{"formula": "GaCoAgO3(100) slab", "sg": "Pmn2_1, #31", "case": "4.0 Å thick layer", "xc": "r2SCAN+rVV10", "net magnetization [μB/atom]": 0.51}
{"formula": "Al5GaAs3P3", "sg": "Pmm2, #25", "xc": "DFT-PBE", "direction-averaged hole mass mh (harmonic mean) [m0]": 0.261, "Hill-averaged shear modulus GH [GPa]": 43.79, "Young's modulus E in the Hill approximation [GPa]": 109.7, "highest Γ-point phonon frequency of the simulation cell [cm-1]": 416.8, "enthalpy of mixing ΔH_mix from the Pmm2 end members GaAl5As6 and GaAl5P6 [meV/atom]": 8.300, "ν (Hill average)": 0.252}